{"compound": "Mg₆O₇Zn", "space_group": "I4/mmm, tetragonal", "method": "r2SCAN", "lattice constant a [Å]": 2.976, "lattice constant c [Å]": 29.46, "density [g/cm³]": 4.115, "mean distance to the nearest neighbour [Å]": 2.095}
{"compound": "hexagonal SZn", "system": "+1.5% shear deformation between [0001] and [1-100]", "method": "PBEsol", "static dielectric constant": 9, "experiment": "unstrained SZn (sphalerite, F-43m): static permittivity = 8.3 (mineral)"}
{"compound": "Au₃Ca₂Ga", "space_group": "Pmm2, orthorhombic", "method": "PBEsol", "remark": "without LO-TO splitting", "highest zone-center phonon [cm-1]": 207}
{"compound": "Mo₂N₃V", "space_group": "Amm2, orthorhombic", "method": "HSE06", "calculated band gap [eV]": 0.0}
{"compound": "ordered Mg₀.₂Cd₀.₈O", "space_group": "I-4, tetragonal", "system": "uniaxial strain ε = -1.5% along [001]", "method": "PBEsol", "remark": "without LO-TO splitting", "highest zone-center phonon [cm-1]": 506}
{"compound": "Ag₂CdSSe₃Sn", "space_group": "Cm, monoclinic", "method": "PBEsol", "volume [Å³/atom]": 26}
{"compound": "BiCs₃O₉Ta₂", "space_group": "P-3m1, trigonal", "method": "MACE-MPA-0 (machine-learned potential)", "bulk modulus [GPa]": 53}
{"compound": "HgMg₂Se₅Zn₂", "space_group": "R3m, rhombohedral", "system": "constrained to the Mg₂HgZn₂S₅ lattice", "method": "RS-DDH", "calculated smallest direct gap [eV]": 2.091}
{"compound": "Al₃As₃Ga₄Sb₄", "space_group": "R3m, rhombohedral", "method": "TASK", "calculated smallest direct gap [eV]": 0.339}
{"compound": "BaNi₄Si₄Sr₃", "space_group": "I4mm, tetragonal", "system": "(100) in-plane biaxial strain of +2.25%", "method": "HSEsol", "calculated band gap [eV]": 0.0}
{"compound": "AlC₂SeTi₄", "space_group": "P-6m2, hexagonal", "system": "constrained to the Ti₄GaC₂Se lattice", "method": "r2SCAN", "resistivity from phonons at 300 K (in the basal plane) [μΩ cm]": 13.81, "resistivity from phonons at 300 K (along c) [μΩ cm]": 29.37, "electron-phonon coupling constant λ": 0.128, "electrons' mean free path at 300 K [nm]": 16.76}
{"compound": "O₄Rb₂Te", "space_group": "I-42m, tetragonal", "method": "SCAN+rVV10", "remark": "doubtful", "hole mass (harmonic mean over directions) [m_e]": 8.464}
{"compound": "AgNO₄Zn", "space_group": "I-4, tetragonal", "method": "MACE-MPA-0 (machine-learned potential)", "remark": "doubtful: the cell is unstable against strain in DFT", "elastic constant C44 [GPa]": 16.04, "Poisson's ratio (Hill average)": 0.400, "longitudinal speed of sound in a polycrystal [km/s]": 4.783, "transverse speed of sound in a polycrystal [km/s]": 1.951, "elastic Debye temperature [K]": 278.2}
{"compound": "BrCl₅GaLuRb₂", "space_group": "P1, triclinic", "method": "PBEsol", "hole mass (harmonic mean over directions) [m_e]": 0.746, "shear modulus (Hill average) [GPa]": 4.75, "Young's modulus (Hill average) [GPa]": 13.17, "highest zone-centre vibration of the computed cell [cm⁻¹]": 265.8, "Poisson's ratio (Hill average)": 0.385, "longitudinal speed of sound in a polycrystal [km/s]": 2.662}
{"compound": "CoFeSiW", "space_group": "F-43m, cubic", "method": "optB88-vdW", "density of states within about 0.2 eV of the Fermi level [states/eV per atom]": 1.025, "mean Fermi velocity [10⁵ m/s]": 2.324, "spin polarisation near the Fermi level [%]": -20.69, "largest spin moment on one atom [μB]": 1.286}
{"compound": "AlCu", "space_group": "Pm-3m, cubic", "system": "(001) in-plane biaxial strain of +2.4%", "method": "BEEF-vdW", "lowest optical phonon at the zone centre (negative if imaginary) [cm⁻¹]": 238.4}